Computed values

Calculations on the Si_Hf-Nb_Hf complex in monoclinic hafnium oxide (charge 0, spin 1/2, about C1 symmetry, nucleus: Hf with 7 O at 2.06 to 2.24 Å, 3.42 Å from the atom with the most spin) with r2SCAN on HSE06 geometries (remark: hardly checked against measurements for such a metal; the isotropic part lacks core polarization) yield an isotropic hyperfine coupling constant of ¹⁷⁷Hf of 20.0 MHz and a dipolar ¹⁷⁷Hf hyperfine coupling constant T (A∥ = a_iso + 2T) of -0.43 MHz.
With r2SCAN on HSE06 geometries, we obtain for the La_Hf-La_Hf complex in HfSiO4 (hafnium silicate) (space group I41/amd, no. 141) (charge 0, spin 1, about C1 symmetry, nucleus: Hf with 8 O at 2.03 to 2.30 Å, 2.09 Å from the atom with the most spin) (remark: the defect's images may have set the spin's place; the isotropic part lacks core polarization) an isotropic hyperfine coupling constant of ¹⁷⁷Hf of -7.96 MHz and a dipolar ¹⁷⁷Hf hyperfine coupling constant T (A∥ = a_iso + 2T) of -0.27 MHz.
Calculations on the V_O-Ga_Hf complex in HfZrO4 (HZO) (space group Pc, no. 7) (polar orthorhombic phase, Hf and Zr in alternate (001) planes, charge 0, spin 1/2, on the O site with 2 Hf and 1 Zr at a mean 2.11 Å, about C1 symmetry, nucleus: Hf with 6 O at 2.00 to 2.23 Å, 3.97 Å from the atom with the most spin) with PBEsol on HSE06 geometries (remark: this charge is never the stable one; the isotropic part lacks core polarization) yield an isotropic hyperfine coupling constant of ¹⁷⁷Hf of 13.9 MHz and a dipolar ¹⁷⁷Hf hyperfine coupling constant T (A∥ = a_iso + 2T) of 2.47 MHz.